DFT results

Formula  Space group  Method  Result
C3NNb6  No. 146  r2SCAN  single-crystal elastic constant C15 -1.6 GPa
Cr3VW  No. 63  r2SCAN  single-crystal elastic constant C44 88.1 GPa; single-crystal elastic constant C55 149 GPa; single-crystal elastic constant C66 87.7 GPa
RbVF4·2H2O  C2/c  r2SCAN+U  single-crystal elastic constant C46 1.6 GPa
SrTi2F11  P-1  r2SCAN  single-crystal elastic constant C45 1.3 GPa; single-crystal elastic constant C46 1.0 GPa; single-crystal elastic constant C56 -1.0 GPa
Zn2InF8  P-1  r2SCAN+rVV10  single-crystal elastic constant C24 -4.5 GPa; single-crystal elastic constant C25 1.2 GPa; single-crystal elastic constant C26 0.0 GPa; single-crystal elastic constant C34 24.3 GPa; single-crystal elastic constant C35 3.8 GPa; single-crystal elastic constant C36 6.1 GPa
BiIn2O6Zn  No. 146  r2SCAN  single-crystal elastic constant C15 -9.1 GPa
Sc3PtAl3Si2  P-62m  r2SCAN  single-crystal elastic constant C11 204 GPa; single-crystal elastic constant C12 68.6 GPa; single-crystal elastic constant C13 77.3 GPa; single-crystal elastic constant C33 222 GPa; single-crystal elastic constant C44 103 GPa
RhSn3Sr3  No. 12  r2SCAN  single-crystal elastic constant C46 5.1 GPa
La7Pt4Rh  No. 8  r2SCAN  single-crystal elastic constant C46 1.8 GPa
C9H15ClN2O3  No. 4  r2SCAN+rVV10  single-crystal elastic constant C11 21.3 GPa; single-crystal elastic constant C12 14.8 GPa; single-crystal elastic constant C13 12.7 GPa; single-crystal elastic constant C22 15.4 GPa; single-crystal elastic constant C23 11.2 GPa; single-crystal elastic constant C33 37.6 GPa
WRu5Si4  P4/mmm  r2SCAN  single-crystal elastic constant C11 559 GPa; single-crystal elastic constant C12 144 GPa; single-crystal elastic constant C13 181 GPa; single-crystal elastic constant C33 511 GPa; single-crystal elastic constant C44 92.6 GPa; single-crystal elastic constant C66 105 GPa
C8H17B10NO  No. 4  r2SCAN+rVV10  single-crystal elastic constant C11 18.7 GPa; single-crystal elastic constant C12 9.1 GPa; single-crystal elastic constant C13 4.9 GPa; single-crystal elastic constant C22 14.6 GPa; single-crystal elastic constant C23 9.9 GPa; single-crystal elastic constant C33 15.6 GPa
Ca3ScSe8Y3  No. 166  r2SCAN+rVV10  single-crystal elastic constant C11 114 GPa; single-crystal elastic constant C12 30.7 GPa; single-crystal elastic constant C13 40.6 GPa; single-crystal elastic constant C33 93.2 GPa; single-crystal elastic constant C44 49.2 GPa; single-crystal elastic constant C14 -16.8 GPa
YPO4  P21/c  r2SCAN  single-crystal elastic constant C11 254 GPa; single-crystal elastic constant C12 71.1 GPa; single-crystal elastic constant C13 96.6 GPa; single-crystal elastic constant C22 248 GPa; single-crystal elastic constant C23 96.1 GPa; single-crystal elastic constant C33 204 GPa
AsHf2N  No. 160  r2SCAN  single-crystal elastic constant C11 321 GPa; single-crystal elastic constant C12 93.1 GPa; single-crystal elastic constant C13 127 GPa; single-crystal elastic constant C33 369 GPa; single-crystal elastic constant C44 147 GPa; single-crystal elastic constant C14 5.1 GPa
CaBi7Ti6O24  P1  r2SCAN  single-crystal elastic constant C11 217 GPa; single-crystal elastic constant C12 35.7 GPa; single-crystal elastic constant C13 70.3 GPa; single-crystal elastic constant C22 182 GPa; single-crystal elastic constant C23 49.1 GPa; single-crystal elastic constant C33 110 GPa